DFT results

1. clean InN(0001) 2x2, In adatom model, reaction H2O(g) → OH* + H* (dissociative adsorption; OH goes to the In rest atom and H to the In adatom) at an adatom and the nearest rest atom (bare In and bare In), periodic surface cell, 1.30 nm²: r2SCAN+rVV10 length of the new O-In bond in the product 2.15 Å, length of the new H-In bond in the product 2.07 Å
2. clean In2O3(111) slab with the bixbyite structure, ligand transfer O* + Htfac → O-H* + tfac* (tfac = trifluoroacetylacetonate), which hands tfac to a top In atom (originally bonded to 5 O), 1.78 nm^2 surface supercell: r2SCAN+rVV10 length of the new O-In bond in the product 2.33 Å, length of the new H-O bond in the product 0.99 Å